DFT results

Ni1 Rh4 Zn1 (C2/m), (100) surface plane, 13.0 Å thick; MS-B86bl; density of electronic states g(E) within roughly 0.2 eV on either side of the Fermi level 1.431 states/eV per atom
Au2 Bi1 Sn1 (Pmmn), (100) surface plane, 4.4 Å thick; DFT (r2SCAN); density of electronic states g(E) within roughly 0.2 eV on either side of the Fermi level 0.406 states/eV per atom
Mn3 Mo1 Ti2, (110)-oriented slab, thickness ~8 Å, Co replacing the outermost Mn atoms; DFT (r2SCAN); density of electronic states g(E) within roughly 0.2 eV on either side of the Fermi level 0.637 states/eV per atom
Ga1 Ru5 Ti4 (P4/mmm), (110) surface plane, 4.3 Å thick; hybrid DFT (HSE06); density of electronic states g(E) within roughly 0.2 eV on either side of the Fermi level 0.760 states/eV per atom
SrPtZn (P63/mmc), (11-20) surface, 8.7 Å film; DFT (PBEsol) (remark: doubtful); density of electronic states g(E) within roughly 0.2 eV on either side of the Fermi level 0.394 states/eV per atom
Si2 Ta2 W1 (P4/mbm), (101) surface plane, 12.4 Å thick; optB88-vdW; density of electronic states g(E) within roughly 0.2 eV on either side of the Fermi level 0.578 states/eV per atom
Al2 La1 Ni1 Rh1 (P4/nmm), (100) surface plane, 8.5 Å thick; DFT (r2SCAN); density of electronic states g(E) within roughly 0.2 eV on either side of the Fermi level 0.739 states/eV per atom
La3Rh2In3 (C2/m); DFT (r2SCAN); density of electronic states g(E) within roughly 0.2 eV on either side of the Fermi level 0.493 states/eV per atom